DFT results

Calculations on adsorbed CoH(PF₃)₄ on Si-terminated CoSi₂(111) carrying 8.1 pre-adsorbed H per nm² (supercell area of 1.49 nm²) with RPBE//rev-vdW-DF2 (remark: the same calculation in rev-vdW-DF2 missed its lab check on clean surfaces; the layer has a lower arrangement that the search missed) yield a ΔE_ads (negative for stable adsorption) of 0.12 eV and a weakening of adsorption relative to the clean surface (positive if weaker) of -0.15 eV. Calculations on HCl adsorbed on Si-terminated IrSi(011) (axes b < a < c) precovered with 5.1 OH per nm² (supercell area of 1.57 nm²) with optB88-vdW//rev-vdW-DF2 (remark: the same calculation in rev-vdW-DF2 missed its lab check on clean surfaces) yield a ΔE_ads (negative for stable adsorption) of -0.49 eV and a weakening of adsorption relative to the clean surface (positive if weaker) of -0.12 eV. With RPBE//rev-vdW-DF2, we obtain for RuO4 adsorbed on Al/Ru-terminated RuAl(110) (remark: the same calculation in rev-vdW-DF2 missed its lab check) a ΔE_ads (negative for stable adsorption) of -4.11 eV and a formation energy w.r.t. Ru(s) + H₂O(g) + H₂(g) of 1.87 eV. With optB88-vdW//rev-vdW-DF2, we obtain for SiH₃CH₃ on PF₃-covered, Si-terminated NiSi₂(111) (PF₃ coverage 1.7 nm⁻²) (supercell area of 1.15 nm²) (remark: the same calculation in rev-vdW-DF2 missed its lab check on clean surfaces) a ΔE_ads (negative for stable adsorption) of -0.42 eV and a weakening of adsorption relative to the clean surface (positive if weaker) of -0.08 eV. Calculations on Hf(NMe2)4 adsorbed on GaN(0001), with three Cl for every four top Ga atoms (coverage 0.95 × 10¹⁴ cm⁻², molecular state) with HSE06-D3//r2SCAN+rVV10 (remark: not checked against measurements; the program warned about an electronic state; the gap nearly closes, so it's sensitive to the cell and method; the slab has an unscreened polarization field) yield a binding energy to the surface (negative if bound) of -0.80 eV. Calculations on ScCp2Cl adsorbed on Al/Sc-terminated Al3Sc(111) precovered with 2.5 (Cp) per nm² (supercell area of 2.03 nm²) with RPBE//rev-vdW-DF2 (remark: the same calculation in rev-vdW-DF2 missed its lab check on clean surfaces; an adsorbed state may be short-lived) yield a ΔE_ads (negative for stable adsorption) of 0.04 eV and a weakening of adsorption relative to the clean surface (positive if weaker) of 0.21 eV. Calculations on PF₃-precovered Mo(110) (3.6 PF₃ per nm²) with adsorbed NO (supercell area of 1.12 nm²) with rev-vdW-DF2 (remark: this method missed its lab check on clean surfaces) yield a ΔE_ads (negative for stable adsorption) of -3.79 eV and a weakening of adsorption relative to the clean surface (positive if weaker) of 0.04 eV. With rev-vdW-DF2, we obtain for Al(CH3)ClI adsorbed on Al/Cu-terminated η2-CuAl(001) (axes b < c < a) (remark: this method missed its lab check) a ΔE_ads (negative for stable adsorption) of -2.14 eV and a formation energy E_f with respect to solid aluminum and gaseous CH₄, HCl, HI and H₂ of -3.55 eV.